Calculated properties

the gas-phase ligand exchange MoO2F2 + Al(CH3)3 → MoO2(CH3)F + Al(CH3)2F by r2SCAN-D4//ωB97X-D3(BJ) (remark: not checked against measurements) => Δ_rH(298 K) -70.2 kJ/mol